First-principles data

Q: What does DFT-PBEsol give for dysprosium platinum antimonide (DyPtSb) (I-4m2, No. 119) (at 3 GPa)?
A: The net magnetic moment is 0.00 μB per atom.

Task: estimate the r2SCAN+rVV10 result for the Co-Pd compound Co5Pd3 (R3m, No. 160) (at 10 GPa).
Answer: net magnetic moment 1.31 μB per atom

Task: estimate the SCAN+rVV10 result for magnesium vanadium oxide (MgV2O4) (R3m, No. 160) (remark: not the ground state).
Answer: net magnetic moment 0.57 μB per atom

Task: estimate the PBEsol+SOC result for UPt (Cmcm) (remark: doubtful: a label or description may not fit the structure that was computed).
Answer: net magnetic moment 0.24 μB per atom
Experiment gives it a saturation moment per atom of 0.113 μB (CrB type).

Task: estimate the r2SCAN+rVV10 result for bismuth iron aluminum oxide (Bi2FeAlO6) (P4/mmm, No. 123).
Answer: net magnetic moment 0.50 μB per atom

Task: estimate the MN15-L result for perovskite-type Mn4C (remark: doubtful).
Answer: net magnetic moment 0.95 μB per atom

Q: What does SOGGA give for the Pt-Ni-Au compound PtNi6Au (P4/mmm, No. 123)?
A: The net magnetic moment is 0.50 μB per atom.

Q: What does DFT-r2SCAN give for manganese boride (Mn2B3) (Cmcm, No. 63) (spins ferromagnetic)?
A: The net magnetic moment is 0.85 μB per atom.

Task: estimate the OFR2 result for chromium vanadium zirconium nitride (CrVZrN3) (P3m1, No. 156) (+1.5% biaxial strain in the (0001) plane) (remark: doubtful).
Answer: net magnetic moment 0.20 μB per atom

Task: estimate the DFT-PBEsol result for Mg3Mn3Se2Te4 (Cm, No. 8).
Answer: net magnetic moment 1.25 μB per atom

Q: What does rVV10 give for niobium manganese telluride (NbMn2Te6) (C2/m, No. 12) (+0.8% biaxial strain in the (010) plane)?
A: The net magnetic moment is 0.46 μB per atom.

Q: What does DFT (LDA) give for Ta2ReS4Se2 (P3m1)?
A: The net magnetic moment is 0.00 μB per atom.

Task: estimate the DFT-PBEsol result for strontium cobalt platinum silicide (Sr2CoPt3Si4) (P-4m2, No. 115).
Answer: net magnetic moment 0.08 μB per atom

Task: estimate the BEEF-vdW result for the V-Mo-Pd compound VMoPd10 (C2/m, No. 12).
Answer: net magnetic moment 0.09 μB per atom

Q: What does DFT-PBEsol give for the Cr-Fe-Co compound Cr3FeCo4 (I4/mmm, No. 139) (+3% biaxial strain in the (001) plane, other dimensions held) (remark: doubtful)?
A: The net magnetic moment is 0.00 μB per atom.

Q: What does DFT-r2SCAN give for hafnium tantalum vanadium oxide (HfTaV2O8) (C2/m, No. 12)?
A: The net magnetic moment is 0.25 μB per atom.

Q: What does DFT-PBEsol give for Gd2CoAl4Si2 (I4/mmm) (+3% shear strain between [110] and [001])?
A: The net magnetic moment is 1.58 μB per atom.

Q: What does TASK give for magnesium manganese tungsten oxide (MgMnW2O8) (P2, No. 3) (spins parallel)?
A: The net magnetic moment is 0.42 μB per atom.

Task: estimate the rVV10 result for C26H12Br4FeO2S12 (C2/c, No. 15) (+2% biaxial strain in the (001) plane).
Answer: net magnetic moment 0.09 μB per atom

Task: estimate the DFT-HSE06 result for cesium lithium rhodium oxide (Cs2Li2RhO4) (Immm, No. 71) (+3% biaxial strain in the (001) plane).
Answer: net magnetic moment 0.11 μB per atom

Task: estimate the DFT-r2SCAN result for the U-Pd-Ga compound UPdGa (P-62m, No. 189).
Answer: net magnetic moment 0.83 μB per atom

Task: estimate the DFT-r2SCAN result for CrNi2Ga (Pm-3m) (remark: not the ground state).
Answer: net magnetic moment 0.86 μB per atom

Q: What does DFT-PBEsol give for the Co-Ni compound Co5Ni4 (I4/mmm, No. 139) (+2.25% shear strain between [001] and [110])?
A: The net magnetic moment is 1.17 μB per atom.

Task: estimate the N12 result for the Mn-Co-Ga compound MnCo4Ga3 (Pmmm, No. 47) (+2.4% biaxial strain in the (100) plane, other dimensions held).
Answer: net magnetic moment 0.59 μB per atom